DFT-r2SCAN gives the Y3RbS4 (0001) surface (R-3m) a work function of 2.04 eV.
DFT-r2SCAN predicts that the Co3W (11-21) surface (P-6m2) has a work function of 4.11 eV.
DFT-r2SCAN predicts that the (041) surface of Tb2Co2In (Cmmm) has a work function of 3.61 eV.
DFT-r2SCAN predicts that the Be2Mo2Ta (211) surface (P4/mbm) has a work function of 4.38 eV.
DFT-r2SCAN predicts that the Ag3Pd6Ge (001) surface (P21/m) has a work function of 4.36 eV.
DFT-r2SCAN gives the Hf3P (120) surface (P42/n) a work function of 3.61 eV.
DFT-r2SCAN gives the Cu2ThAs2 (101) surface (Pnma) a work function of 3.47 eV.
DFT-r2SCAN predicts that the AlCo4Fe (101) surface (C2/m) has a work function of 4.79 eV.
DFT-r2SCAN predicts that the GaTaNi2 (111) surface (Fm-3m) (without spin polarization) has a work function of 4.88 eV.
DFT-r2SCAN gives the Cu2OsHf3 (10-12) surface (P-3m1) a work function of 4.13 eV.
DFT-r2SCAN predicts that the Al2Mn3B2 (101) surface (P2/m) has a work function of 4.89 eV.
DFT-r2SCAN gives the Nb2HfC2 (010) surface (Immm) a work function of 3.75 eV.
DFT-r2SCAN predicts that the Sn2ZnMgSr (101) surface (P4/nmm) has a work function of 3.05 eV.
DFT-r2SCAN predicts that the CoNb2 (111) surface (I4/mcm) (without spin polarization) has a work function of 4.11 eV.
r2SCAN+rVV10 predicts that the (001) surface of HgTeSe2 (P42/ncm) has a work function of 4.23 eV.
DFT-PBEsol predicts that the Y2BC2 (105) surface (I4/mmm) has a work function of 2.88 eV.